Computed values

compound  method  remark  result
amorphous Ge15Se75Te10  r²SCAN with HSE06's shift  a learned potential made the glass; this method failed a lab check: Tauc gap, between like materials  calculated E_g (Tauc) 1.364 eV
amorphous Ta-doped HfO₂ (18 cation % Ta)  r²SCAN+rVV10  a learned potential made the glass  optical relative permittivity ε_opt 4.46; static dielectric constant 20.2